First-principles data

tetragonal Cu8SiGe (P4/m, tetragonal) by r2SCAN-L -> calculated E_gap 0.00 eV
tetragonal PbCaS2 (P4/mmm, tetragonal) by r2SCAN meta-GGA -> calculated E_gap 0.99 eV